Crystal & Functional & Remark & Result \\
\hline
trigonal CaZn$_2$P$_2$(0001) with a cubic nickel monoaluminide (111) overlayer & r2SCAN+rVV10 with HSE06 band edges & this method failed a lab check: a barrier's change between two metals on one substrate & electron barrier 1.26 eV; hole barrier 0.240 eV \\
Fm-3m HfN(100) on Ccce AuSn4(010) & r2SCAN+rVV10 & - & work of separation 1.51 J/m²; shortest distance across 2.46 Å; contact potential -2.15 eV \\